Simulation summary

With r²SCAN+U+rVV10, we obtain for K<sub>2</sub>MoBr<sub>4</sub>Cl<sub>2</sub> in C2/m, no. 12 a 3p-projected electron count per K site in the occupied bands of 6.0, a potassium 3p band centre (filled states only, valence band top at zero) of -12.27 eV, a 4d-projected electron count per Mo site in the occupied bands of 4.5, a molybdenum 4d band centre (filled states only, valence band top at zero) of -3.12 eV, a 4p-projected electron count per Br site in the occupied bands of 5.5 and a bromine 4p band centre (filled states only, valence band top at zero) of -1.58 eV.
Calculations on Ca<sub>4</sub>LaIn<sub>5</sub> in P4/mmm, no. 123 with r2SCAN meta-GGA yield a shear modulus of 21.8 GPa, a Young's modulus (Y) of 55.4 GPa, a transverse contraction ratio of 0.27, a density of 5.03 g/cm^3, an inverse volume compressibility of 40.2 GPa and a universal anisotropy index A^U of 3.5.
Calculations on C<sub>12</sub>H<sub>44</sub>N<sub>4</sub>O<sub>16</sub>P<sub>4</sub> in P-1, no. 2 with r²SCAN+rVV10 yield a 2p-projected electron count per O site in the occupied bands of 5.0, an oxygen 2p band centre (filled states only, valence band top at zero) of -2.37 eV, a 2p-projected electron count per N site in the occupied bands of 3.2 and a nitrogen 2p band centre (filled states only, valence band top at zero) of -6.09 eV.
Calculations on C<sub>9</sub>H<sub>9</sub>BrO<sub>3</sub> in P2<sub>1</sub>, no. 4 with r²SCAN+rVV10 yield an E(VB) − E(VB−1) of 0.00 eV.
With r2SCAN meta-GGA, we obtain for La<sub>4</sub>Ir<sub>3</sub> in R-3m, no. 166 an imaginary part of the interband dielectric function at 3 eV of 15 and an imaginary part of the interband dielectric function at 5 eV of 10.
Calculations on HgB<sub>4</sub>O<sub>6</sub>F<sub>2</sub> in P-1, no. 2 with r²SCAN+SOC yield a valence-band spin splitting of 0.00 meV, a valence-band linear Rashba/Dresselhaus spin-splitting coefficient of 0.00 eV Å, a SOC-induced conduction-band spin splitting of 0.00 meV and a spin-splitting coefficient α<sub>CB</sub> of 0.00 eV Å.
With r2SCAN meta-GGA, we obtain for Ag<sub>13</sub>Ga<sub>5</sub> in Pm, no. 6 a plasma frequency of 5.58 eV, a root-mean-square Fermi velocity of 9.28 ×10⁵ m/s, an electrical resistivity times electron MFP of 15.5 ×10⁻¹⁶ Ω m², an ω<sub>p</sub>,min of 5.31 eV, a max. plasma freq. of 5.74 eV and a figure of merit ρλ along the optimal transport axis of 14.6 ×10⁻¹⁶ Ω m².
Calculations on C<sub>14</sub>H<sub>11</sub>IN<sub>2</sub>S in P-1, no. 2 with r²SCAN+rVV10 yield a m<sub>e</sub>* of 3.10 m_e.
Calculations on C<sub>16</sub>H<sub>12</sub>BrMnN<sub>2</sub>O<sub>3</sub>S in P-1, no. 2 with r²SCAN+rVV10 yield a 2p-projected electron count per N site in the occupied bands of 3.4, a nitrogen 2p band centre (filled states only, valence band top at zero) of -5.50 eV, a 1s-projected electron count per H site in the occupied bands of 0.7, a hydrogen 1s band centre (filled states only, valence band top at zero) of -6.25 eV, a 3d-projected electron count per Mn site in the occupied bands of 5.9 and a manganese 3d band centre (filled states only, valence band top at zero) of -1.82 eV.
Calculations on TbRh₄B₄ in P4₂/nmc with r2SCAN meta-GGA yield a mean Bader charge on terbium atoms of 1.75 e, a mean Bader charge on rhodium atoms of -0.32 e and a mean Bader charge on boron atoms of -0.11 e.
With r2SCAN meta-GGA, we obtain for Cu<sub>3</sub>(PO<sub>4</sub>)<sub>2</sub> in P-1, no. 2 a mean Bader charge on copper atoms of 1.29 e, a mean Bader charge on phosphorus atoms of 3.87 e and a mean Bader charge on oxygen atoms of -1.45 e.
With HSE06 hybrid DFT, we obtain for Np<sub>2</sub>ONS in P3m1, no. 156 a calculated VBM–CBM gap of 1.15 eV.